First-principles data

Within DFT-r2SCAN, a neutral Pd vacancy (V_Pd) (site 1 of 4) in BiAl2Pd9 (P4/mmm) (48-site supercell) is found to have a mean outward relaxation of the nearest neighbours around the defect of -0.038 Å and a largest host-atom relaxation distance of 0.070 Å.
Substitutional Ni on the Cu site (Ni_Cu) in chalcopyrite copper indium selenide (I-42d) (1/8 substitution) was studied in GAM, where its total spin moment ms of the cell equals 1.075 μ_B and its largest local spin magnetic moment μ_spin equals 0.747 μ_B.
Within DFT-HSE06, substitutional Zn on the Cu site (Zn_Cu) (next to 7 Al and 7 Cu) in Al3Cu4 (R-3) (dopant: Zn, 6.25%) is found to have a density of states N(E) averaged over approximately EF ± 0.4 eV of 0.182 states/eV per atom.
Within DFT-r2SCAN, Ba2Bi2O2Te3 (C2/m) is found to have a formation energy per atom of -1.57 eV/atom.
Within MACE-MPA-0 (machine-learned potential), Ag3Bi3ZrS8 (R-3m) is found to have a second-order elastic constant C44 of 5.14 GPa, a Hill-averaged Poisson ratio of 0.388, a vL (polycrystal) of 3.283 km s⁻¹, a transverse sound velocity vt of the polycrystalline aggregate of 1.407 km s⁻¹ and a Debye temperature ΘD from the average sound velocity of 164.8 K.
Within DFT-HSE06, the neutral Ag self-interstitial (Ag_i) in AgRbI2 (I-4m2) (36-atom simulation cell, with respect to the elemental phases) (remark: doubtful: it includes the strain energy of another functional's geometry) is found to have a formation energy of 2.18 eV.
Within DFT-HSE06, a (0 1 0)-oriented NiMnLa2O6 surface (P2_1/c) (8.1 Å thick) is found to have a mean NN distance of 1.974 Å, a slab thickness between the outermost nuclei of 7.482 Å and a minimum atomic pair distance r_min of 1.788 Å.
Within optB88-vdW, a neutral Ga vacancy (V_Ga) (5-fold site) in SnGa2ZnSr (Imm2) (25-site supercell) is found to have a density of states N(E) averaged over approximately EF ± 0.4 eV of 0.313 states/eV per atom.
a (10-10)-oriented Fe3W2Si surface (P6_3/mmc) (4.1 Å thick) was studied in DFT-PBEsol, where its net magnetization equals 0.83 μB/atom.
Within DFT-r2SCAN, a neutral Pt-on-Cr antisite (Pt_Cr) in PdPt2Cr (P4/mmm) (32-site supercell) is found to have a density of states N(E) averaged over approximately EF ± 0.4 eV of 1.187 states/eV per atom, a spin polarization near the Fermi level of 35.61 %, a total spin moment ms of the cell of 21.2 μ_B and a largest local spin magnetic moment μ_spin of 3.366 μ_B.
Within HISS, a (1 0 0)-oriented Mn2ZrB2 surface (I4/mmm) (11.8 Å thick) is found to have a net magnetization of 1.39 μB/atom.
Substitutional Te on the Sb site (Te_Sb) (site 2 of 2) in SbS2 (C2/m) (1/12 substitution) was studied in SevenNet-0+D3(BJ) (machine-learned potential), where its substitution energy equals 0.95 eV.
Substitutional Cu on the Au site (Cu_Au) (site 1 of 3) in Au4Ba3 (R-3) (1/16 substitution) was studied in DFT-r2SCAN, where its density of states N(E) averaged over approximately EF ± 0.4 eV equals 0.567 states/eV per atom.
Within DFT-PBEsol, a (0 1 0)-oriented In2IrLa surface (Cmcm) (10.2 Å thick) is found to have a density of states N(E) averaged over approximately EF ± 0.2 eV of 0.610 states/eV per atom.
TlLaSSe (R3m) was studied in DFT-HSE06, where its CBM effective mass equals 0.86 m0.
Within DFT-r2SCAN, Ca3Ag6Sn5Si (Fmm2) is found to have a mean separation ⟨d⟩ between tin and its 5 closest neighbors of 2.765 Å.
Within GW (G₀W₀@r2SCAN), a 2D sheet of Sb2OSSe (C2/m) (layer count 1) is found to have a calculated minimum direct band gap of 3.310 eV.
Within DFT-HSE06, a (010) film of TaW2Mo (about 11 Å thick (on the ordered crystal's own axes), with Nb for the outermost Mo) is found to have a calculated Eg of 0.00 eV.
Zn3Mg4O7 (R3m) was studied in DFT (LDA) (remark: doubtful: it includes the strain energy of another functional's geometry), where its formation energy per atom equals -2.65 eV/atom.
A neutral Au vacancy (V_Au) in Zn3AuCa (C2/c) (30-atom simulation cell, with respect to the elemental phases) was studied in DFT-PBEsol, where its formation energy equals 1.66 eV.
a (1 1 0)-oriented Pt3V2 surface (I4/mmm) (7.6 Å thick) was studied in DFT-r2SCAN, where its density of states N(E) averaged over approximately EF ± 0.2 eV equals 1.091 states/eV per atom.
Within HLE16, the (11-20) surface of InAl3As4 (P3m1) (6.1 Å film) is found to have an EA of 4.91 eV.
A 2D sheet of GaS2 (P-1) (3L) was studied in HISS, where its CBM effective mass equals 0.34 m0.
a (10-10)-oriented Ga2Cu2LaMg surface (P-3m1) (11.0 Å thick) was studied in r2SCAN+SOC, where its E_vac − EF equals 4.27 eV.